Simulation summary

PBEsol predicts that Ti2NbAl3 [P-3m1] has a formation energy per atom of -0.27 eV per atom.
HSE06 gives a (1 1 0)-oriented Mg$_{3}$La$_{4}$Co$_{2}$ surface [No. 10] (6.6 Å film) an electronic density of states near the Fermi level (within about 0.2 eV) of 0.713 states/eV per atom.
r²SCAN gives the neutral Na vacancy in Fr$_{2}$NaAsBr$_{6}$ [No. 225] (40-atom cell, from the pure elements) a ΔE$_{f}$ of 3.79 eV.
LDA (VWN) gives U$_{2}$ReAl$_{3}$ [No. 194] a magnetization M of 0.55 μB per atom.
r²SCAN gives HgZnSe$_{2}$ [No. 122] an electron effective mass m* of 0.05 mₑ.
rVV10 predicts that a 2D sheet of GeTe [No. 166] (2 layers) has an electron affinity χ of 4.31 eV. In the lab, GeTe (R3m) shows an electron affinity of 4.2 eV (2e+20 carriers per cm³, from Al-Al2O3-GeTe junction, tunnelling).
PBEsol predicts that a Pd-on-Ni substitution (next to 2 Co, 3 Ni and 6 Si) in Co$_{3}$Ni$_{3}$Si$_{4}$ [No. 25] (1 in 12) has a substitution energy of 0.20 eV.
AM05 gives a neutral Al-on-Ti antisite defect (next to 2 Al and 10 Ti) in Ti$_{7}$Al [No. 225] (32-atom cell, Ti-rich) (remark: doubtful: it includes the strain energy of another functional's geometry) a ΔE$_{f}$ of -0.18 eV.